Computed values

Calculations on Al4RuOs [C2/m] (sheared by +1.2% between the [010] and [100] axes) with PET-MAD-S 1.6 (machine-learned potential) (remark: without LO-TO splitting) yield a maximum zone-center phonon frequency (no LO-TO splitting) of 458 cm-1. With TPSS, we obtain for TaLaCd2N4 [I-4m2] (external pressure of 12 GPa) a computed band gap of 0.00 eV. Calculations on Ga3Co2Ir [P4/mmm] (external pressure of 3 GPa) with DFT (PBEsol) yield a cell parameter a of 2.911 Å, a c-axis length of 8.566 Å, a mass density of 11.88 g/cm³, an average nearest-neighbor distance of 2.482 Å, a d_min(Ga–first shell) of 2.457 Å and a maximum distance from Ga to its first-shell neighbors of 3.146 Å. With mBJ, we obtain for HfLi2O3 [C2/m] (+2% isotropic strain within the (001) plane) a computed minimum direct energy gap of 6.551 eV.